Calculated properties

When orthorhombic Sr₃Bi₂O (space group No. 55) (ISPIN = 1) is calculated with DFT-r2SCAN, the volume is 31 Å³ per atom.